Computed values

Compound; Space group; Case; Theory; Remark; Result
aqueous [VO2Cl2]⁻ ion; -; tetrahedral, singlet; B3LYP-D4/C-PCM with no outer waters; -; "r(V–Cl) 2.234 angstrom; V–O(oxido) bond length 1.609 angstrom"
aqueous cleavage of the Si-O bond of Si(CH3)(OH)2-OSiH3 (a cluster model of a low-k organosilicate) by water (helped by NH4⁺); -; 3 further explicit waters, etchant at 1 mol/L, an alternative to the lowest path found, associative path; r2SCAN-D4/SMD//B3LYP-D4; this method missed its lab check; activation free energy at 25 °C (largest rise from the reactants or any earlier minimum) 106.0 kJ/mol
SiCl2 surface species on a TaSi2(10-12) slab with silicon termination; -; -; rev-vdW-DF2; -; "nearest-neighbour Si_ads–Ta_surf distance 2.53 angstrom; shortest Si(adsorbate)–Si(surface) bond length 2.53 angstrom; adsorbate Cl–Si bond length 2.08 angstrom"
near-interface oxygen vacancy in a-HfO2/a-InGaZn4O7; -; 6.7 Å into the amorphous InGaZn4O7 from interface 1; HISS; "one site in one model; a metastable level in HSE06; the same calculation in HSE06 missed its lab check"; (+1/0) charge transition level above the VBM of amorphous InGaZn4O7 2.35 eV
cyclo[CH2CH2CH2CH2CH]* → cyclo[CH2CH2CH2CHCH]* + H* on Mo(110); -; -; harmonic transition-state theory on optB88-vdW//rev-vdW-DF2; the same calculation in rev-vdW-DF2 missed its lab check on barriers; "log10 of the rate constant of the forward reaction in s⁻¹ at 200 °C 11.5; log10 of the rate constant of the forward reaction in s⁻¹ at 300 °C 11.7; log10 of the rate constant of the forward reaction in s⁻¹ at 400 °C 11.9; log10(k_rev/s⁻¹) at 300 °C, per site at unit coverages 5.6"
reaction 13 Al(CH3CH(CH2)CH3)3(g) + 3 TiF4(g) → Ti3Al(s) + 12 Al(CH3CH(CH2)CH3)2F(g) + 15/2 CH3CH(CH3)CH3(g) + 15/2 CH3C(CH2)CH3(g); -; -; ωB97M(2) with measured sublimation enthalpies and rev-vdW-DF2's formation energy of the solid; the same calculation in ωB97M-V missed its lab check; ΔH_rxn(298 K) -2.29 eV
intermediate of the gas-phase silylation Ir(CH2CHCHCH2)Cp + SiH4 → Ir(CH2CHCHCH2)(SiH3) + CpH; -; singlet, whose only reacting bonds are the old Ir-C and the new Ir-Si; PW6B95-D3(BJ)//ωB97X-D3(BJ); not checked against measurements; relative enthalpy at 298 K (vs. separated reactants) -46.9 kJ/mol
ionizing electron–MoBr2(CO) collision in the gas phase that yields the MoBr2 cation, a neutral CO fragment and 2 free electrons; -; -; ωB97M-V//ωB97X-D3(BJ); not checked against measurements; thermodynamic threshold (T = 0 K) 9.57 eV
clean (0001) facet of Ru; -; "reaction Ru(EtCp)2 → C14H17Ru* + H* (by C-H scission; Ru(EtCp)2 = bis(ethylcyclopentadienyl)ruthenium) at a full inhibitor layer of 2,2,6,6-tetramethyl-3,5-heptanedione (enol) (bound by Hthd → C11H19O2* + ½ H2; 1.9 per nm²), 1.57 nm² cell"; rev-vdW-DF2//r2SCAN+rVV10; "not checked against measurements; an unconfirmed saddle"; "transition-state energy relative to the separated reactants 1.33 eV; E_TS − E_IS, with the adsorbed state as initial state (IS) 1.89 eV; inhibitor-induced shift in transition-state energy (inhibited minus uninhibited surface, each at its best site) 3.17 eV"
In-Zn-O in the amorphous phase (In:Zn at. ratio 1:2); -; "In atom (neighbours O at 2.07, 2.11, 2.12, 2.16 and 2.16 Å; nearest metal Zn at 2.99 Å; 2.58 Å from the defect) at interstitial H (charge +1; as a hydroxyl; nearest metals Zn at 2.5 Å, Zn at 2.6 Å, In at 2.6 Å, In at 2.6 Å and Zn at 2.8 Å)"; DFT-r2SCAN; "not checked against measurements; a learned potential made the glass; without the cell's charged background, about 0.2 eV higher per unit of positive charge; with the core hole its sign may differ"; "initial-state In 1s core-level shift (CLS) from the mean In binding energy in the defect-free film 0.02 eV; initial-state In 1s core-level shift (CLS) from the same atom's binding energy in the pristine structure 0.32 eV"
monoclinic hafnium(IV) oxide; P2_1/c; point defect B_Hf, charge -1, C1 symmetry; RPBE at r2SCAN's lattice; -; average distance between the defect B atom and 3 neighboring O atoms 1.387 angstrom
cubic zinc-blende GaN with 25% of the cations substituted by Mg and 25% by Zr; -; stress-free, one quasi-random Ga24Mg12Zr12N48 cell; r2SCAN+rVV10; not checked against measurements; ΔE relative to wurtzite 66.3 meV per formula unit
BN; F-43m; interstitial Ru, with the pure elements as reservoirs; DFT-HSE06; "a lower state may be missing; not converged with the cell's size; a hybrid suits this metal reservoir poorly; not checked against measurements"; "charge-state 0 formation energy (E_F at the VB maximum) 18.51 eV; charge-state -1 formation energy (E_F at the VB maximum) 23.14 eV; charge-state -2 formation energy (E_F at the VB maximum) 28.44 eV"
cluster of 5 Ag atoms on Si(111) with each top Si atom bonded to one CH3; -; lowest form found, unreacted with the surface; DFT-PBEsol; "the same calculation in r2SCAN+rVV10 missed its lab check; the program warned about an electronic state"; "E_b = [n E_adatom/slab − E_cluster/slab − (n − 1) E_slab]/n 1.38 eV; dissociation energy for loss of one atom as an isolated adatom 1.63 eV; E_form per atom (vs. bulk metal) 1.57 eV; energy released per atom on forming the adsorbed cluster from free gas-phase atoms (positive if exothermic) 1.52 eV; fragmentation energy into adsorbed clusters of 3 and 2 atoms 1.79 eV"
ReF5⁺ → F⁺ + ReF4 in the gas phase; -; -; ωB97M-V//ωB97X-D3(BJ); not checked against measurements; dissociation energy at 0 K 11.05 eV
2H-MoS2 (P63/mmc) doped on the Mo site to Nb/(Nb + Mo) = 12.5% (2.3×10²¹ cm⁻³); -; bulk layered crystal, periodic array of neutral dopants, at the undoped r2SCAN+rVV10 lattice, no spin-orbit coupling; r2SCAN on r2SCAN+rVV10 geometries; the same calculation in HSE06 missed its lab check; theoretical bandgap shift upon doping, measured between the host-like band edges -0.129 eV
Zn(C2H5)F on Ir(111); -; -; r2SCAN+rVV10//rev-vdW-DF2; "the same calculation in rev-vdW-DF2 missed its lab check on binding energies; some starts fell apart, so it may be short-lived"; "harmonic Gibbs free energy of adsorption at 10 Pa and 200 °C -0.58 eV; harmonic Gibbs free energy of adsorption at 10 Pa and 300 °C -0.34 eV; harmonic Gibbs free energy of adsorption at 10 Pa and 400 °C -0.11 eV"
AlN(10-10), with one NH2 on each top Al and one H on each top N; -; "reaction N-AlMe2* + NH3 → N-AlMe(NH2)* + CH4 (co-reactant's ligand exchange; following N-H* + AlMe3 → N-AlMe2* + CH4; the grafted Al is bonded to one N and one NH2 of the surface), 0.93 nm² cell"; r2SCAN+rVV10; -; "transition-state interatomic distance of the H–C bond made in the reaction 1.50 angstrom; transition-state interatomic distance of the Al–N bond made in the reaction 1.93 angstrom; R(N-H) in the transition-state geometry, bond broken 1.23 angstrom; R(Al-C) in the transition-state geometry, bond broken 2.37 angstrom; lower bound on the imaginary frequency of the transition state 1192 cm^-1"
wurtzite GaN doped with 25% Sc on the cation sites, with the dopants aligned in continuous columns along the c axis; -; stress-free, Ga36Sc12N48 cell; DFT-PBEsol; -; "a-axis lattice parameter 3.269 angstrom; c-axis lattice parameter 5.196 angstrom"
aqueous cleavage of the Sc-N bond of Sc(OH)2(H2O)-NHSc(OH)2(H2O) (a cluster model of ScN) by H2O2 (keeping its O-O bond); -; 3 further explicit waters, etchant at 1 mol/L, a path on which the metal first binds the new group; r2SCAN-D4/SMD//B3LYP-D4; "this method missed its lab check; includes the metal's uptake of water; the metal may hold too few waters; forms with a further bridge, which can be much lower, were left out"; "ΔG of the reactant complex vs. separated reactants (25 °C) -54.0 kJ/mol; G(TS1) − G(separated reactants) for Sc–O formation at 25 °C -48.8 kJ/mol; ΔG(INT1) at 25 °C relative to separated reactants (scissile bond intact, incoming non-water ligand coordinated to the metal) -68.3 kJ/mol; Gibbs free energy change from the isolated reactants to the second transition state (hydrogen transfer) at 25 °C -69.2 kJ/mol; ΔG(separated reactants → Int2) at 25 °C, with the bond still intact and a new ligand other than water on the metal -82.4 kJ/mol; TS3 free energy vs. free reactants (H transfer with Sc-N bond rupture, 25 °C) -28.8 kJ/mol"
the gas-phase reaction Ti(nPr)(OMe)3 → Ti(OMe)3 + nPr; -; -; a collision-limit estimate on ωB97M-V//PBE0-D3(BJ); not checked against measurements; "maximum possible log10 k∞ at 200 °C, k∞ in s⁻¹ -2.2; maximum possible log10 k∞ at 300 °C, k∞ in s⁻¹ 2.0; maximum possible log10 k∞ at 400 °C, k∞ in s⁻¹ 4.9"
amorphous In-Ga-Zn oxide (In:Ga:Zn = 4:1:1); -; O atom (of those within 4 Å) whose 1s level changes most at an O vacancy holding one H (charge +1); LAK on r2SCAN geometries; "such values missed their lab check; a learned potential made the glass; some sites include a lasting rearrangement of the glass"; "average magnitude of C_Q = e²qQ/h for ¹⁷O across 12 sites 3.13 MHz; minimum magnitude of the ¹⁷O quadrupolar coupling constant C_Q over 12 sites 1.64 MHz; max abs(C_Q) of ¹⁷O over 12 sites 5.01 MHz; 1σ spread in the magnitude of C_Q(¹⁷O) across 12 sites 1.10 MHz"
aqueous conversion of [Co(H2NSO3)(H2O)5]⁺ (octahedral, quartet, ligand bound by 1 amide N) to [Co(H2NSO3)(H2O)4]⁺ (octahedral, quartet, ligand bound by 1 amide N and 1 sulfuryl O); -; "balanced by liquid water; ligand, in any protonation state: sulfamate"; PBE0-D3(BJ)/SMD//B3LYP-D4 with no outer waters; not checked against measurements; ΔG⦵ at 25 °C 12.9 kJ/mol
the gas-phase ion-pair formation e⁻ + GaH(NH2) → GaH⁺ + NH2⁻ + e⁻; -; -; B2GP-PLYP-D3(BJ)//ωB97X-D3(BJ); not checked against measurements; thermodynamic threshold (T = 0 K) 9.92 eV